Simulation summary

With DFT-PBEsol, we obtain for TiAgAl3 (space group P3m1) (on the lattice of TiCuAl3) a mean density of states in a window of roughly ±0.2 eV centred on EF of 0.586 states/eV per atom, a polarization-averaged intraband plasma energy of 4.561 eV, a Drude ħω_p (ab-plane component) of 3.857 eV, a Drude ħω_p (c-axis component) of 5.715 eV, an orientation-averaged ρλ product of 11.38 10⁻¹⁶ Ω m² and a ρλ perpendicular to the c-axis of 15.30 10⁻¹⁶ Ω m².
With r2SCAN+SOC, we obtain for GaIn₃As₄ (space group P2/m) (at 1.5 GPa) a mean density of states in a window of roughly ±0.2 eV centred on EF of 0.353 states/eV per atom.
Calculations on Mo₂WB₂ (space group P4/mbm) with DFT-PBEsol yield a mean density of states in a window of roughly ±0.2 eV centred on EF of 0.467 states/eV per atom, a G_VRH of 184.6 GPa, a Hill-averaged Young's modulus of 466.9 GPa, a C11 of 582.5 GPa, a C12 of 190.2 GPa and a C13 of 224.7 GPa.
With DFT-r2SCAN, we obtain for MnCo₄InGa₂ (space group Pmmm) (remark: doubtful) a mean density of states in a window of roughly ±0.2 eV centred on EF of 0.406 states/eV per atom, a spin polarization P close to the Fermi level of 46.67 % and a largest local spin magnetic moment μ_spin of 3.425 μB.
With SG4, we obtain for PtAlSi (space group F-43m) (on the lattice of PtGaSi) a mean density of states in a window of roughly ±0.2 eV centred on EF of 0.335 states/eV per atom and a ⟨vF⟩ of 9.182 10⁵ m/s.
With TM, we obtain for CoNi (space group Pm3̄m) a mean density of states in a window of roughly ±0.2 eV centred on EF of 1.479 states/eV per atom, a ⟨vF⟩ of 2.724 10⁵ m/s, a spin polarization P close to the Fermi level of -77.57 % and a largest local spin magnetic moment μ_spin of 1.799 μB. Measurements on CoNi (Fm-3m) find an ordered moment of 1.8 μB (for Co, neutron diffraction).
Calculations on CaCdLaAg (space group P4mm) with DFT-PBEsol yield a mean density of states in a window of roughly ±0.2 eV centred on EF of 0.781 states/eV per atom, a ⟨vF⟩ of 3.676 10⁵ m/s, a G_VRH of 19.62 GPa, a Hill-averaged Young's modulus of 51.19 GPa, a C11 of 54.98 GPa and a C12 of 33.55 GPa.
With DFT-r2SCAN, we obtain for Nb₇Ta (space group I4/mmm) a mean density of states in a window of roughly ±0.2 eV centred on EF of 1.445 states/eV per atom.